Simulation summary

[ωB97M-V/SMD//B3LYP-D4 with no outer waters] [SnF3(OH)(H2O)2] dissolved in water, six-coordinate octahedral, total spin 0: intrinsic atomic orbital charge on Sn = 2.11 e, mean intrinsic atomic orbital charge per F ligand = -0.67 e, intrinsic atomic orbital charge on the hydroxide ligand = -0.54 e, mean intrinsic atomic orbital charge per water ligand = 0.21 e, intrinsic atomic orbital charge on the most positive H = 0.453 e
[ωB97M-V/SMD//B3LYP-D4 with no outer waters] [SnCl5(H2O)]⁻ dissolved in water, six-coordinate octahedral, total spin 0: intrinsic atomic orbital charge on Sn = 1.34 e, mean intrinsic atomic orbital charge per Cl ligand = -0.50 e, intrinsic atomic orbital charge on the water ligand = 0.17 e, intrinsic atomic orbital charge on the most positive H = 0.440 e